DFT results

With r2SCAN+U, we obtain for CoMnO4 in C2/c a pressure derivative of the band gap of -18.4 meV/GPa, a calculated ∂Eg/∂(ln V) of 2.09 eV, a calculated volume deformation potential of the minimum direct band gap of 1.79 eV, a logarithmic derivative of the magnetic moment with respect to volume of 0.70 and a K of 114 GPa.

With r2SCAN+U, we obtain for CaMg14CoO16 in Pmmm a pressure derivative of the band gap of -7.7 meV/GPa, a calculated ∂Eg/∂(ln V) of 1.25 eV, a logarithmic derivative of the magnetic moment with respect to volume of 0.03 and a K of 163 GPa.

With r2SCAN, we obtain for CuZnPtO4 in Imma a pressure derivative of the band gap of 6.4 meV/GPa, a calculated ∂Eg/∂(ln V) of -1.07 eV, a logarithmic derivative of the magnetic moment with respect to volume of 0.06 and a K of 168 GPa.

With r2SCAN, we obtain for InTiIrO6 in P42nm a pressure derivative of the band gap of -3.0 meV/GPa, a calculated ∂Eg/∂(ln V) of 0.67 eV, a calculated volume deformation potential of the minimum direct band gap of 0.17 eV, a logarithmic derivative of the magnetic moment with respect to volume of 0.21 and a K of 223 GPa.